Computed values

1. ordered Cd<sub>0.75</sub>Zn<sub>0.25</sub>Te [P-43m]: r2SCAN+rVV10 shear modulus 16 GPa, Young's modulus 42 GPa
2. Pa1 Ta2 [I4/mmm]: DFT-r2SCAN shear modulus 35 GPa, Young's modulus 96 GPa
3. Be1 Li1 N4 P1 Sn1 [I-4]: DFT-r2SCAN shear modulus 100 GPa, Young's modulus 249 GPa
4. Ba3CaBe4(CN2)2N4 [P4/nbm]: DFT-r2SCAN shear modulus 47 GPa, Young's modulus 120 GPa
5. La4 Sb3 Te1 [Pmmm]: r2SCAN+rVV10 shear modulus 33 GPa, Young's modulus 84 GPa
6. WB6O12 [R-3]: DFT-r2SCAN shear modulus 27 GPa, Young's modulus 67 GPa
7. Fe2 Mn1 Si1 Ti2 [Cmcm]: DFT-r2SCAN shear modulus 105 GPa, Young's modulus 255 GPa
8. Ge1 Li2 O1 Se2 [Cmc2<sub>1</sub>]: DFT-r2SCAN shear modulus 13 GPa, Young's modulus 34 GPa
9. Ce1 Ni5 [P6/mmm]: DFT-r2SCAN shear modulus 71 GPa, Young's modulus 187 GPa
10. K8Tl3Ta2O6F9 [I4mm]: DFT-r2SCAN shear modulus 22 GPa, Young's modulus 57 GPa
11. Ge1 Li2 Sr1 Te4 [I-42m]: r2SCAN+rVV10 shear modulus 15 GPa, Young's modulus 38 GPa
12. Cu1 Fe4 Li1 O8 [P4<sub>3</sub>2<sub>1</sub>2]: r2SCAN+U shear modulus 74 GPa, Young's modulus 193 GPa
13. C2 Hf1 Sc3 [P3m1]: DFT-r2SCAN shear modulus 65 GPa, Young's modulus 159 GPa
14. Be1 Co5 Ga4 [P4/mmm]: DFT-r2SCAN shear modulus 103 GPa, Young's modulus 257 GPa
15. W9C4 [R32]: DFT-r2SCAN shear modulus 177 GPa, Young's modulus 454 GPa
16. Cl1 La15 Mo1 O16 S8 Se3 [Pm]: DFT-r2SCAN shear modulus 32 GPa, Young's modulus 85 GPa
17. ordered WTe<sub>0.5</sub>Se<sub>1.5</sub> [P6<sub>3</sub>/mmc]: r2SCAN+rVV10 shear modulus 35 GPa, Young's modulus 84 GPa
18. ordered WGe<sub>0.25</sub>Si<sub>1.75</sub> [P4mm]: DFT-r2SCAN shear modulus 201 GPa, Young's modulus 466 GPa
19. As3 Co10 [P6<sub>3</sub>/mmc]: DFT-r2SCAN shear modulus 35 GPa, Young's modulus 96 GPa
20. As3 O6 Sb1 [P2<sub>1</sub>2<sub>1</sub>2<sub>1</sub>]: DFT-PBEsol shear modulus 18 GPa, Young's modulus 42 GPa
21. AlB2-type TiB<sub>2</sub> [P6/mmm]: DFT-PBEsol shear modulus 270 GPa, Young's modulus 606 GPa [experiment: shear modulus = 259 GPa (hexagonal, average shear modulus), Young's modulus = 540 GPa (ceramic, hot pressed)]
22. As8 Co4 Zr7 [F-43m]: DFT-r2SCAN shear modulus 66 GPa, Young's modulus 167 GPa
23. Co1 La2 O6 Sn1 [P2<sub>1</sub>/c]: r2SCAN+U shear modulus 64 GPa, Young's modulus 168 GPa
24. Pd1 Se1 [R-3m]: DFT-r2SCAN shear modulus 17 GPa, Young's modulus 46 GPa